Calculated properties

| crystal | symmetry | case | theory | remark | result |
|---|---|---|---|---|---|
| orthorhombic NbO₄Sn | Cmmm, #65 | - | r2SCAN+rVV10 | - | maximum atomic magnetic moment μ_max 0.35 μ_B; spontaneous magnetization 0.00 T; FM stabilisation energy against the most favourable competing order -59 meV per magnetic atom |
| rhombohedral CrFeIn₂O₆ | R3, #146 | - | HSE | - | calculated energy band gap 3.41 eV |
| TmTe2 | Pnnm | - | r²SCAN | 4f levels left out | calculated energy band gap 0.35 eV |
| tetragonal Si₂Zr₃ | P4/mbm, #127 | - | LDA | - | modulus of elasticity in shear 97 GPa; Young's modulus (Y) 238 GPa |
| TaOBr3 | P42/mnm | - | HSE | - | calculated energy band gap 3.32 eV |
| orthorhombic lanthanum tritelluride (LaTe₃) | Cmcm, #63 | - | r2SCAN+D4 | - | heat of formation -1.25 eV per atom |
| tetragonal Be₈Ge₇P₁₆Ru | P-4, #81 | - | r2SCANh | - | heat of formation -0.33 eV per atom |
| orthorhombic Nb₄S₄Si | Ibam, #72 | spin-unpolarized | r²SCAN | - | heat of formation -1.08 eV per atom |